Q: What does r2SCAN, for the best-conducting or the mean polarisation give for LuTa2B6 [P6/mmm]?
A: The lowest plasmon energy for the electric field along the most conductive direction or averaged over directions is 22.42 eV.

Task: estimate the r2SCAN result for NaRh2Si2 [#139].
Answer: mass density 5.87 g/cm^3, cohesive energy 4.97 eV/atom and density of states at the Fermi level 0.397 per eV per atom

Task: estimate the r2SCAN+rVV10 result for RhBr3 [#12].
Answer: electron effective mass m* 1.42 m0

Q: What does Boltzmann equation in PET-MAD, on a structure that the potential relaxed and DFT didn't give for AcBr3 [P63/m] (temperature: 300)?
A: The off-diagonal share of the lattice thermal conductivity at 300 K in an MLIP-based BTE calculation is 13 %, the relative weight of the four-phonon channel in the scattering of phonons that carry heat, from MLIP-based Boltzmann transport at 300 K is 11 % and the phonon mean free path at 50% cumulative lattice thermal conductivity at 300 K (BTE, machine-learning potential) is 14.7 nm.

Q: What does HSE06+D3 give for Cd5Zr2S4Cl10 [#3]?
A: The formation energy per atom is -1.4 eV/atom.

Task: estimate the r2SCAN result for DyPtGe [Pnma].
Answer: mass density 12.37 g/cm^3, energy relative to the most stable decomposition products 7 meV per atom and density of states at the Fermi level 0.39 per eV per atom

Task: estimate the PBEsol, Reuss's bound at 300 K result for LiAg7 [#225].
Answer: Reuss lower bound on the bulk modulus at T = 300 K from GGA-PBEsol 94 GPa

Task: estimate the r2SCAN result for Ba5Nd6O5(BO3)6 [#160].
Answer: formation energy per atom -3.2 eV/atom

Q: What does r2SCAN+rVV10 give for BaTa2S4 [Pmm2]?
A: The calculated Kane energy parameter of the lowest vertical band-to-band transition is 1.03 eV.

Task: estimate the anisotropic Eliashberg theory in PBEsol result for AsTe [#225].
Answer: superconducting critical temperature T_c (anisotropic Migdal–Eliashberg) 7.0 K

Q: What does r2SCAN give for LaIr [#62]?
A: The mass density is 11.45 g/cm^3, the cohesive energy is 6.25 eV/atom and the density of states at the Fermi level is 0.29 per eV per atom.

Task: estimate the a learned potential, harmonic, on a structure that the potential relaxed and DFT didn't result for KBSe2 [#15] (element: K).
Answer: minimum optical mode frequency at Γ from a machine-learning force field (MLFF, imaginary modes negative) 12 cm⁻¹, ω_max(Γ) (MLIP, no LO-TO splitting) 727 cm⁻¹, lowest phonon frequency at cell-doubling wavevectors from a machine-learning potential (negative if imaginary) 26 cm⁻¹, frequency of the most unstable phonon mode with a machine-learned interatomic potential (negative, or 0 if all modes are stable) 0 cm⁻¹, phonon ω_max (MLIP) 735 cm⁻¹ and ⟨ω_ph⟩ (ML potential) 239 cm⁻¹

Task: estimate the PBEsol result for TlTaSe2 [#194].
Answer: total magnetic moment per atom 0.0 μB/atom

Q: What does r2SCAN, for the best-conducting or the mean polarisation give for Sc2C [#164] (remark: above a zero of ε1 at 1.51 eV that is too damped to count)?
A: The lowest plasmon energy for the electric field along the most conductive direction or averaged over directions is 12.35 eV.

Task: estimate the r2SCAN+rVV10 result for S3Cl2 [#5].
Answer: principal component of the electric field gradient at the chlorine nucleus 37.56 10²¹ V/m², chlorine quadrupole asymmetry parameter 0.11, ν_NQR(³⁵Cl) 37.18 MHz and ³⁵Cl nuclear quadrupole coupling constant 74.21 MHz

Q: What does PBEsol with the coupling to phonons give for ZrNb6 [#139]?
A: The electronic specific heat coefficient γ is 73.52 mJ/(mol K²).

Q: What does r2SCAN give for Th2BeAlSi2 [#187]?
A: The volume is 20 Å³ per atom.

Task: estimate the r2SCAN result for Mg6HfO8 [#225].
Answer: volume 10 Å³ per atom

Q: What does HSE06, on the structure from r2SCAN+rVV10 give for KBeBO3 [#176]?
A: The high-frequency dielectric constant (HSE06) is 2.38.

Task: estimate the r2SCAN result for Na2NiP [#194].
Answer: total magnetic moment per atom 0.0 μB/atom

Q: What does r2SCAN give for UTc2 [#166]?
A: The formation energy per atom is 0.0 eV/atom.

Q: What does HSE06 give for TaNbO4Cl2 [#11]?
A: The calculated minimum direct band gap is 3.19 eV.

Task: estimate the r2SCAN result for Zr3In [#139].
Answer: r2SCAN resistivity of a square wire of width 8 nm at 300 K 44.8 μΩ·cm

Q: What does r2SCAN+rVV10 give for Sb4Te3 [R-3m]?
A: The Q_LSP (−ε′/ε″) at 633 nm is 0.23, the optical reflectance for 633 nm light is 72 % and the reflectivity difference ΔR between polarisations at λ = 633 nm is 1 points.

Q: What does r2SCAN+rVV10 give for YCCl [#14]?
A: The minimum ħω_p over polarizations is 0.18 eV, the flat-surface absorptance averaged over the solar spectrum is 64 %, the Q_LSP (−ε′/ε″) at 633 nm is 0.00, the optical reflectance for 633 nm light is 25 %, the luminous transmittance in daylight (10 nm film) is 76 % and the reflectivity difference ΔR between polarisations at λ = 633 nm is 20 points.

Task: estimate the r2SCAN+rVV10 result for KBr2Cl [#11].
Answer: formation energy per atom -1.1 eV/atom

Task: estimate the PBEsol result for Co3Cu2Be2Al2 [#139].
Answer: line resistivity at 8 nm linewidth and 300 K (square cross-section) 18.6 μΩ·cm and density × phonon-limited electrical resistivity at 300 K 33.1 μΩ cm g/cm³

Task: estimate the r2SCAN result for MoOsB4 [#187].
Answer: total magnetic moment per atom 0.0 μB/atom

Task: estimate the HSE06+D3 result for LiCdAl3As4 [#186].
Answer: calculated band gap 2.0 eV

Task: estimate the HSE06 result for CHF [#38].
Answer: calculated minimum direct band gap 7.93 eV

Task: estimate the HSE06 result for CuPO2F2 [#12].
Answer: calculated minimum direct band gap 3.52 eV

Task: estimate the rev-vdW-DF2 result for Hg2SnF6 [#2].
Answer: mass density 6.92 g/cm^3 and energy relative to the most stable decomposition products -65 meV per atom